formula, symmetry, case, theory, remark, ω_max(Γ) [1/cm]
mercuric fluoride, #136, -, PBEsol+D3, doubtful: it relaxed to a cell whose proportions differ from the given one's by over 8%; without LO-TO splitting, 458
ZrTiN2, P4/mmm, +1% uniaxial strain along [001], GGA-PBE, without LO-TO splitting, 553